DFT results

Calculations on AlGa₃AsSb₂P (space group Pm, no. 6) with PET-MAD-S 1.6 (machine-learned potential) yield an isotropic aggregate VP of 4.736 km/s, an aggregate shear-wave velocity VS of 2.759 km/s and a Debye temperature (elastic) of 311.6 K.